Calculated properties

InHCl + H channel of gas-phase InH₂Cl dissociation by CCSD(T)//ωB97X-D3(BJ) (remark: not checked against measurements) => 0 K bond dissociation energy 2.94 eV
MoCl₄ + I channel of gas-phase MoCl₄I dissociation by r2SCAN-D4//ωB97X-D3(BJ) (remark: not checked against measurements) => 0 K bond dissociation energy 0.84 eV
SbH₂ + Cl channel of gas-phase SbH₂Cl dissociation by B2GP-PLYP-D3(BJ)//ωB97X-D3(BJ) (remark: not checked against measurements) => 0 K bond dissociation energy 3.16 eV
gas-phase dissociation MoCp(OMe) → MoCp + OCH3 by ωB97M-V//ωB97X-D3(BJ) (remark: not checked against measurements) => 0 K bond dissociation energy 4.84 eV
gas-phase dissociation tBuCHO → CH3C(CH2)(CH3)CHO + H, parent molecule: 2,2-dimethylpropanal by PBE0-D3(BJ)//ωB97X-D3(BJ) (remark: not checked against measurements) => 0 K bond dissociation energy 4.14 eV
gas-phase dissociation CoCp(CO)(NH3) → CoCp(CO) + NH3 by PBE0-D3(BJ)//ωB97X-D3(BJ) (remark: not checked against measurements; the double hybrid and the other functionals disagree; a ground state's spin is unsure) => 0 K bond dissociation energy 0.52 eV
CBrI + I channel of gas-phase CBrI₂ dissociation by r2SCAN-D4//ωB97X-D3(BJ) (remark: not checked against measurements) => 0 K bond dissociation energy 1.91 eV
gas-phase dissociation GaF3(NHMe2) → GaF3 + HNMe2 by ωB97M-V//ωB97X-D3(BJ) (remark: not checked against measurements) => 0 K bond dissociation energy 1.82 eV
SiOBr + Br channel of gas-phase SiOBr₂ dissociation by B2GP-PLYP-D3(BJ)//ωB97X-D3(BJ) (remark: not checked against measurements) => 0 K bond dissociation energy 3.50 eV
the gas-phase dissociation RhI(CO)3 → Rh(CO)3 + I by r2SCAN-D4//ωB97X-D3(BJ) (remark: not checked against measurements) => 0 K bond dissociation energy 2.70 eV
gas-phase dissociation GaCl3(py) → GaCl2(py) + Cl, py: pyridine by r2SCAN-D4//ωB97X-D3(BJ) (remark: not checked against measurements) => 0 K bond dissociation energy 4.42 eV
gas-phase dissociation MoMeF3 → MoMeF2 + F by ωB97M-V//ωB97X-D3(BJ) (remark: not checked against measurements) => 0 K bond dissociation energy 5.06 eV
the gas-phase dissociation Ge(CH2SiMe3)Cl3 → Ge(CH2SiMe3)Cl2 + Cl by PBE0-D3(BJ)//ωB97X-D3(BJ) (remark: not checked against measurements) => 0 K bond dissociation energy 3.93 eV
bond scission in a free GeF₄(OH₂) molecule to form GeF₄ and H₂O by B2GP-PLYP-D3(BJ)//ωB97X-D3(BJ) (remark: not checked against measurements) => 0 K bond dissociation energy 0.26 eV
gas-phase dissociation GeH2(NMe3) → GeH(NMe3) + H by PBE0-D3(BJ)//ωB97X-D3(BJ) (remark: not checked against measurements) => 0 K bond dissociation energy 2.89 eV
SnCl₂ + F channel of gas-phase SnFCl₂ dissociation by CCSD(T)//ωB97X-D3(BJ) (remark: not checked against measurements) => 0 K bond dissociation energy 2.86 eV
gas-phase dissociation Zr(CH2SiMe3)Cl3 → ZrCl3 + CH2SiMe3 by r2SCAN-D4//ωB97X-D3(BJ) (remark: not checked against measurements) => 0 K bond dissociation energy 3.01 eV
ZrCl + F channel of gas-phase ZrFCl dissociation by ωB97M-V//ωB97X-D3(BJ) (remark: not checked against measurements; a ground state's spin is unsure) => 0 K bond dissociation energy 6.83 eV
the gas-phase dissociation MoO2ClBr → MoOClBr + O by PBE0-D3(BJ)//ωB97X-D3(BJ) (remark: not checked against measurements) => 0 K bond dissociation energy 5.84 eV
gas-phase dissociation Ru(PhEt)(dmbd) → Ru(PhEt) + dmbd, PhEt: ethylbenzene, dmbd: 2,3-dimethylbutadiene by r2SCAN-D4//ωB97X-D3(BJ) (remark: not checked against measurements) => 0 K bond dissociation energy 3.79 eV
the gas-phase dissociation TiCl2Br2 → TiCl2Br + Br by B2GP-PLYP-D3(BJ)//ωB97X-D3(BJ) (remark: not checked against measurements) => 0 K bond dissociation energy 3.46 eV
bond scission in a free CoH(CO)₄ molecule to form CoH(CO)₃ and CO by B2GP-PLYP-D3(BJ)//ωB97X-D3(BJ) (remark: not checked against measurements) => 0 K bond dissociation energy 2.25 eV
gas-phase dissociation ZrMeCl2 → ZrMeCl + Cl by r2SCAN-D4//ωB97X-D3(BJ) (remark: not checked against measurements; a ground state's spin is unsure) => 0 K bond dissociation energy 5.37 eV
gas-phase dissociation PhNMe2 → C7H8N (SMILES C[N]c1ccccc1) + CH3, parent molecule: N,N-dimethylaniline by ωB97M-V//ωB97X-D3(BJ) (remark: not checked against measurements) => 0 K bond dissociation energy 2.99 eV
gas-phase dissociation Te(OH)(OMe) → Te(OH) + OCH3 by r2SCAN-D4//ωB97X-D3(BJ) (remark: not checked against measurements) => 0 K bond dissociation energy 2.17 eV
MoF₅ + Cl channel of gas-phase MoF₅Cl dissociation by PBE0-D3(BJ)//ωB97X-D3(BJ) (remark: not checked against measurements) => 0 K bond dissociation energy 2.03 eV
the gas-phase dissociation P(CF3)2 → P(CF3) + CF3 by ωB97M-V//ωB97X-D3(BJ) (remark: not checked against measurements) => 0 K bond dissociation energy 2.88 eV
gas-phase dissociation Ir(Me-amd)(cod) → Ir(Me-amd) + cod, Me-amd: N,N'-dimethylacetamidinato, cod: 1,5-cyclooctadiene by r2SCAN-D4//ωB97X-D3(BJ) (remark: not checked against measurements) => 0 K bond dissociation energy 5.20 eV
gas-phase dissociation Ru(dmbd)(CO)3 → Ru(dmbd)(CO)2 + CO, dmbd: 2,3-dimethylbutadiene by r2SCAN-D4//ωB97X-D3(BJ) (remark: not checked against measurements) => 0 K bond dissociation energy 1.90 eV
Ir–O₂CH bond cleavage in gas-phase Ir(O₂CH) by r2SCAN-D4//ωB97X-D3(BJ) (remark: not checked against measurements; a ground state's spin is unsure) => 0 K bond dissociation energy 3.06 eV
IrCl + F channel of gas-phase IrFCl dissociation by B2GP-PLYP-D3(BJ)//ωB97X-D3(BJ) (remark: not checked against measurements) => 0 K bond dissociation energy 4.59 eV
gas-phase dissociation Cu(CNMe) → Cu + CNMe, CNMe: methyl isocyanide by PBE0-D3(BJ)//ωB97X-D3(BJ) (remark: not checked against measurements) => 0 K bond dissociation energy 0.75 eV